When lanthanum- and silicon-doped Pca2_1 ZrO2 with the two dopants on 12.5% and 6.25% of the cation sites respectively and 3.12% of the O sites vacant for charge compensation (no applied stress, one SQS realization with cell contents Zr26La4Si2O62) is calculated with DFT (PBEsol) (remark: not checked against measurements; the polar phase is strongly distorted), the direction-averaged optical permittivity is 5.19.

We ran r2SCAN+rVV10 on polar orthorhombic (Pca21) Hf0.5Zr0.5O2 with Be on 3.12% of the cation sites and compensating vacancies on 1.56% of the O sites (stress-free, one quasi-random Zr16Hf15BeO63 cell) (remark: not checked against measurements) and found that its direction-averaged optical permittivity is 4.81.

We ran r2SCAN+rVV10 on titanium-doped HfO2, monoclinic P21/c polymorph, 37.5% cation-site doping (no applied stress, one SQS realization with cell contents Hf20Ti12O64) (remark: not checked against measurements) and found that its direction-averaged optical permittivity is 5.35.

We ran HSE06 hybrid DFT on polar orthorhombic (Pca21) HfO2 with Gd on 3.12% of the cation sites and Ta on 3.12% of the cation sites (stress-free, one quasi-random Hf30GdTaO64 cell) (remark: not checked against measurements) and found that its direction-averaged optical permittivity is 4.43.

When aluminum-substituted HfO2 in the ferroelectric o-phase (Pca21) with a cation doping level of 12.5%, a compensating vacancy concentration of 3.12% of O sites and sequential dopant filling of adjacent (001) cation layers (no applied stress or strain, modeled with a Hf28Al4O62 cell) is calculated with HSE06 hybrid DFT (remark: not checked against measurements), the direction-averaged optical permittivity is 4.21.

We ran HSE06 hybrid DFT on HfO2:Bi (12.5 cat%) in the monoclinic P21/c phase with compensating V_O on 3.12% of sites (no applied stress, one SQS realization with cell contents Hf28Bi4O62) (remark: not checked against measurements) and found that its direction-averaged optical permittivity is 4.40.

When tetragonal (P42/nmc) ZrO2 with Gd on 6.25% of the cation sites and compensating vacancies on 1.56% of the O sites (clamped to the polar phase's (111) plane at -1% biaxial strain, in its own lowest orientation, one quasi-random Zr30Gd2O63 cell) is calculated with DFT (PBEsol) (remark: not checked against measurements), the direction-averaged optical permittivity is 5.52.

We ran r2SCAN meta-GGA on Y-doped tetragonal (P42/nmc) Hf0.5Zr0.5O2 with Y on 6.25% of cation sites and compensating vacancies on 1.56% of O sites (epitaxial constraint: polar phase (001), biaxial strain 0%, orientation of lowest energy for this phase, 1 SQS, Hf15Zr15Y2O63) (remark: not checked against measurements; the tetragonal cell is distorted, and is tetragonal only on average) and found that its direction-averaged optical permittivity is 4.79.

When Nd-doped tetragonal (P42/nmc) ZrO2 with Nd on 6.25% of cation sites and compensating vacancies on 1.56% of O sites (no applied stress, one SQS realization with cell contents Zr30Nd2O63) is calculated with r2SCAN+rVV10 (remark: not checked against measurements; the cell is held, and may deform if free), the direction-averaged optical permittivity is 5.05.

When Hf0.75Zr0.25O2:Ga (6.25 cat%) in the monoclinic P21/c phase with compensating V_O on 1.56% of sites (no applied stress, one SQS realization with cell contents Hf23Zr7Ga2O63) is calculated with r2SCAN meta-GGA (remark: not checked against measurements), the direction-averaged optical permittivity is 4.56.

We ran r2SCAN meta-GGA on HfO2:Yb (12.5 cat%) in the monoclinic P21/c phase with compensating V_O on 3.12% of sites (no applied stress, one SQS realization with cell contents Hf28Yb4O62) (remark: not checked against measurements) and found that its direction-averaged optical permittivity is 4.41.

We ran r2SCAN meta-GGA on (Ga, Nb)-codoped t-ZrO2 (P42/nmc) with dopants on 3.12% and 3.12% of cation sites, respectively (no applied stress, one SQS realization with cell contents Zr30GaNbO64) (remark: not checked against measurements) and found that its direction-averaged optical permittivity is 5.08.

We ran DFT (PBEsol) on Cr-doped polar orthorhombic HfO2 (Pca2₁) with Cr on 18.8% of cation sites and charge-compensating vacancies on 4.69% of O sites (no applied stress, one SQS realization with cell contents Hf26Cr6O61) (remark: not checked against measurements) and found that its direction-averaged optical permittivity is 5.47.

When cerium-doped HfO2 in the polar Pca2_1 phase, Ce on 9.38% of cation sites (no applied stress, one SQS realization with cell contents Hf29Ce3O64) is calculated with HSE06 hybrid DFT (remark: not checked against measurements), the direction-averaged optical permittivity is 4.53.

We ran DFT-LDA on La-substituted ZrO2 in the monoclinic P21/c structure (12.5% of cation sites, filled layer by layer in adjacent planes normal to the polar phase's c axis) with charge-balancing vacancies on 3.12% of the O sublattice (no applied stress or strain, modeled with a Zr28La4O62 cell) (remark: not checked against measurements) and found that its direction-averaged optical permittivity is 5.22.

We ran DFT-LDA on tetragonal (P42/nmc) Hf0.5Zr0.5O2 with Ce on 6.25% of the cation sites (clamped to the polar phase's (001) plane at 0% biaxial strain, in its own lowest orientation, one quasi-random Hf15Zr15Ce2O64 cell) (remark: not checked against measurements) and found that its direction-averaged optical permittivity is 5.54.

When Hf0.5Zr0.5O2:Cd (9.38 cat%) in the monoclinic P21/c phase with compensating V_O on 4.69% of sites (no applied stress, one SQS realization with cell contents Zr15Hf14Cd3O61) is calculated with r2SCAN+rVV10 (remark: not checked against measurements), the direction-averaged optical permittivity is 4.64.

We ran HSE06 hybrid DFT on HfO2 with the monoclinic P21/c structure and dual cation substitution by Lu (12.5%) and Ta (12.5%) (no applied stress, one SQS realization with cell contents Hf24Lu4Ta4O64) (remark: not checked against measurements) and found that its direction-averaged optical permittivity is 4.31.

When lanthanum- and yttrium-doped Pca2_1 HfO2 with the two dopants on 6.25% and 6.25% of the cation sites respectively and 3.12% of the O sites vacant for charge compensation (no applied stress, one SQS realization with cell contents Hf28La2Y2O62) is calculated with r2SCAN+rVV10 (remark: not checked against measurements), the direction-averaged optical permittivity is 4.63.

We ran HSE06 hybrid DFT on aluminum–yttrium co-doped tetragonal HfO2 (P42/nmc), on 6.25% and 6.25% of cation sites respectively, with 3.12% of O sites vacant as compensation (no applied stress, one SQS realization with cell contents Hf28Al2Y2O62) (remark: not checked against measurements; the tetragonal cell is distorted, and is tetragonal only on average) and found that its direction-averaged optical permittivity is 4.27.

We ran r2SCAN+rVV10 on tetragonal (P42/nmc) ZrO2 with Ce on 6.25% of the cation sites (clamped to the polar phase's (001) plane at -1% biaxial strain, in its own lowest orientation, one quasi-random Zr30Ce2O64 cell) (remark: not checked against measurements) and found that its direction-averaged optical permittivity is 5.23.

When Mo-doped polar orthorhombic (Pca2_1) Hf0.5Zr0.5O2 with Mo on 12.5% of the cation sites and compensating vacancies on 6.25% of the cation sites (no applied stress, one SQS realization with cell contents Zr14Hf12Mo4O64) is calculated with DFT (PBEsol) (remark: not checked against measurements), the direction-averaged optical permittivity is 5.56.

When HfO2:Sm (18.8 cat%) in the monoclinic P21/c phase with compensating V_O on 4.69% of sites (no applied stress, one SQS realization with cell contents Hf26Sm6O61) is calculated with HSE06 hybrid DFT (remark: not checked against measurements), the direction-averaged optical permittivity is 4.15.

We ran DFT-LDA on Al-doped tetragonal (P42/nmc) HfO2 with Al on 12.5% of cation sites and compensating vacancies on 3.12% of O sites (no applied stress, one SQS realization with cell contents Hf28Al4O62) (remark: not checked against measurements; the tetragonal cell is distorted, and is tetragonal only on average) and found that its direction-averaged optical permittivity is 4.87.

When Ho-doped tetragonal (P42/nmc) Hf0.5Zr0.5O2 with Ho on 6.25% of cation sites and compensating vacancies on 1.56% of O sites (no applied stress, one SQS realization with cell contents Hf15Zr15Ho2O63) is calculated with r2SCAN+rVV10 (remark: not checked against measurements), the direction-averaged optical permittivity is 4.89.

We ran HSE06 hybrid DFT on HfO2:Pr (6.25 cat%) in the monoclinic P21/c phase with compensating V_O on 1.56% of sites (no applied stress, one SQS realization with cell contents Hf30Pr2O63) (remark: not checked against measurements) and found that its direction-averaged optical permittivity is 4.24.

We ran DFT-LDA on B-doped polar orthorhombic Hf0.5Zr0.5O2 (Pca2₁) with B on 12.5% of cation sites and charge-compensating vacancies on 3.12% of O sites (no applied stress, one SQS realization with cell contents Hf14Zr14B4O62) (remark: not checked against measurements) and found that its direction-averaged optical permittivity is 4.93.

When Gd-doped tetragonal (P42/nmc) HfO2 with Gd on 12.5% of cation sites and compensating vacancies on 3.12% of O sites (epitaxial constraint: polar phase (001), biaxial strain -2%, orientation of lowest energy for this phase, 1 SQS, Hf28Gd4O62) is calculated with r2SCAN+rVV10 (remark: not checked against measurements; the tetragonal cell is distorted, and is tetragonal only on average), the direction-averaged optical permittivity is 4.67.

When scandium and fluorine co-doped monoclinic ZrO2 (P21/c) with cation-site and anion-site dopant fractions of 12.5% and 6.25% respectively (no applied stress, one SQS realization with cell contents Zr28Sc4O60F4) is calculated with r2SCAN+rVV10 (remark: not checked against measurements), the direction-averaged optical permittivity is 4.70.

When Mg-doped tetragonal (P42/nmc) ZrO2 with Mg on 3.12% of cation sites and compensating vacancies on 1.56% of O sites (epitaxial constraint: polar phase (001), biaxial strain -1%, orientation of lowest energy for this phase, 1 SQS, Zr31MgO63) is calculated with r2SCAN meta-GGA (remark: not checked against measurements), the direction-averaged optical permittivity is 5.00.

We ran r2SCAN+rVV10 on Mg-doped tetragonal (P42/nmc) ZrO2 with Mg on 6.25% of cation sites and compensating vacancies on 3.12% of O sites (epitaxial constraint: polar phase (111), biaxial strain -2%, orientation of lowest energy for this phase, 1 SQS, Zr30Mg2O62) (remark: not checked against measurements) and found that its direction-averaged optical permittivity is 4.95.

When Sr-doped tetragonal (P42/nmc) ZrO2 with Sr on 6.25% of cation sites and compensating vacancies on 3.12% of O sites (epitaxial constraint: polar phase (111), biaxial strain -2%, orientation of lowest energy for this phase, 1 SQS, Zr30Sr2O62) is calculated with DFT-LDA (remark: not checked against measurements), the direction-averaged optical permittivity is 5.44.